Computed values

* amorphous SiO₂ with 4.1×10¹⁴ OH/cm², reaction [C2F3O2]* + HfCl4 → Cl* + [C2F3O2]HfCl3 at a full inhibitor layer of CF3COOH (bound by CF3COOH + OH* → C2O2F3* + H2O; 3.4 per nm²), 1.45 nm² cell, gas at 10 Pa: transition-state theory on r2SCAN+rVV10 (remark: not checked against measurements; an unconfirmed saddle; one patch of a glass that a learned potential made; the slab has a lower form; with estimated vibrations) log10 of the attempt frequency for reaction from the adsorbed state in s⁻¹ at 250 °C 13.1, log10 of the surface reaction rate constant relative to the adsorbed state, k in s⁻¹, T = 250 °C -0.3
* amorphous Si3N4 with 4.3 NH2 and 4.3 NH per nm², reaction [C2H3O2]* + Ru(EtCp)2 → EtCp* + [C2H3O2]Ru(EtCp) (Ru(EtCp)2 = bis(ethylcyclopentadienyl)ruthenium) at a full inhibitor layer of acetic acid (bound by AcOH + NH2* → C2H3O2* + NH3; 4.3 per nm²), 1.16 nm² cell, gas at 10 Pa: transition-state theory on r2SCAN+rVV10 (remark: not checked against measurements; from a constrained structure, not a true saddle; its edge-sharing tetrahedra may be unusually reactive; one patch of a glass that a learned potential made; the slab has a lower form; with estimated vibrations) log10 of the attempt frequency for reaction from the adsorbed state in s⁻¹ at 250 °C 12.9, log10 of the surface reaction rate constant relative to the adsorbed state, k in s⁻¹, T = 250 °C -43.7
* amorphous Al2O3 with 7.2 OH per nm², reaction O-[C3H9Si]* + MoO2Cl2 → O-MoO2Cl* + [C3H9Si]Cl at a full inhibitor layer of hexamethyldisilazane (bound by SiMe3(NHSiMe3) + H* → SiC3H9* + SiC3H11N; 2.7 per nm²), less one molecule per cell,, 1.11 nm² cell, gas at 10 Pa: transition-state theory on r2SCAN+rVV10 (remark: not checked against measurements; one patch of a glass that a learned potential made; the slab has a lower form; with estimated vibrations) log10 of the attempt frequency for reaction from the adsorbed state in s⁻¹ at 400 °C 12.2, log10 of the surface reaction rate constant relative to the adsorbed state, k in s⁻¹, T = 400 °C 0.8
* bare Ru(0001) slab, reaction Si(nBu)(OH)3 → Si(nBu)(OH)2* + OH* (Si(nBu)(OH)3 = butyltrihydroxysilane), 1.01 nm² cell, gas at 10 Pa: transition-state theory on r2SCAN+rVV10 (remark: this method missed its lab check on sticking probabilities) log10 of the attempt frequency for reaction from the adsorbed state in s⁻¹ at 250 °C 11.4, log10 of the surface reaction rate constant relative to the adsorbed state, k in s⁻¹, T = 250 °C 8.8
* bare W(110) slab, reaction AlMe2(OiPr) → AlC4H10O* + CH3* (AlMe2(OiPr) = isopropoxodimethylaluminium) at a full inhibitor layer of acetylacetone (enol) (bound by Hacac → C5H7O2* + ½ H2; 2.7 per nm²), 1.48 nm² cell, gas at 10 Pa: transition-state theory on r2SCAN+rVV10 (remark: not checked against measurements; from a constrained structure, not a true saddle; with estimated vibrations) log10 of the attempt frequency for reaction from the adsorbed state in s⁻¹ at 250 °C 10.7, log10 of the surface reaction rate constant relative to the adsorbed state, k in s⁻¹, T = 250 °C -5.5
* bare Cu(111) slab, reaction [C6H5N]H* + RuO4 → [C6H5N]ORuO2(OH)* at a full inhibitor layer of aniline (bound by aniline → C6H6N* + ½ H2; 5.4 per nm²), less one molecule per cell,, 1.48 nm² cell, gas at 10 Pa: transition-state theory on r2SCAN+rVV10 (remark: not checked against measurements; the adsorbed precursor is ionized, so this holds only at about one per cell; with estimated vibrations) log10 of the attempt frequency for reaction from the adsorbed state in s⁻¹ at 250 °C 12.3, log10 of the surface reaction rate constant relative to the adsorbed state, k in s⁻¹, T = 250 °C 3.0
* Cu2O(100) with 5.6 bridging OH per nm² (a model of copper's native oxide), reaction Hf(MeCp)2Me(OMe) → Hf(MeCp)2(OMe)* + Me* (Hf(MeCp)2Me(OMe) = methoxo(methyl)bis(methylcyclopentadienyl)hafnium), 1.43 nm² cell, gas at 10 Pa: transition-state theory on r2SCAN+rVV10 (remark: this method missed its lab check on sticking probabilities; with estimated vibrations) log10 of the attempt frequency for reaction from the adsorbed state in s⁻¹ at 250 °C 11.3, log10 of the surface reaction rate constant relative to the adsorbed state, k in s⁻¹, T = 250 °C 1.2
* clean (100) surface of TiN, reaction benzaldehyde → C7H6O* (in which its C bonds to the surface's N), 1.16 nm² cell, gas at 10 Pa: transition-state theory on r2SCAN+rVV10 (remark: this method missed its lab check on sticking probabilities) log10 of the attempt frequency for reaction from the adsorbed state in s⁻¹ at 250 °C 13.5, log10 of the surface reaction rate constant relative to the adsorbed state, k in s⁻¹, T = 250 °C 2.4